Computed values

CuAgGeSe3 (010) surface (space group Cc), 18.1 Å thick layer
functional: r²SCAN+D3(BJ)
ionization potential: 5.16 eV

Tl2Na3Br5 (100) surface (space group C2/m), 18.9 Å thick layer
functional: DFT-HSE06
ionization potential: 6.77 eV

SnPb2S3 (010) surface (space group Imm2), 8.8 Å thick layer
functional: SCAN
ionization potential: 3.92 eV

Hf3S4Se2, vanadium dopant on a Hf site in a sheet, 1 out of 12
functional: DFT-HSE06
ionization potential: 6.55 eV